Task: estimate the HSE06 result for a near-interface Si vacancy at nitrided SiO2 on the polar faces of 4H-SiC (3.2 Å into the 4H-SiC from interface 1, the Si face, (0001), of 4H-SiC against nitrided SiO2, at a site bonded to 4 C) (remark: one site in one model; the defect moves or rebonds away from this site; its rebonding leaves an atom further out short of a bond; this method missed its lab check).
Answer: isotropic hyperfine constant a_iso for C-13 on the atom carrying the most spin, charge state +1 125.2 MHz